Simulation summary

We ran r2SCAN+rVV10 on the reaction Ge-Se + H2 → Ge-H + H-Se of one molecule with one Ge-Se bond in a-GeSe₂ (representative scissile bond of 2.37 Å, attacked Ge center 4-fold coordinated by Se, departing Se 2-fold by Ge with a bond angle of 98°) (remark: a learned potential made the glass; other bonds change too) and found that its ZPE correction to the TS energy (relative to the gas-phase molecule and the empty glass) is 0.09 eV.